{"formula": "Al₈CuRh₂", "sg": "#12", "case": "Si at the Al position (13-fold site), 1 of 24 replaced", "xc": "r2SCAN+SOC", "substitutional energy [eV]": 0.4}
{"formula": "wurtzite gallium arsenide", "sg": "#186", "case": "Pd at the Ga position, 1 of 18 replaced", "xc": "r2SCAN+rVV10", "remark": "doubtful: it includes the strain energy of another functional's geometry", "substitutional energy [eV]": 2.0}